Compound; Space group; Functional; Volume [Å³/atom]
C₇H₄Br₂S; P2₁/m, #11; rVV10; 13.8
CdI2-type hafnium(IV) telluride; -; LDA; 27.4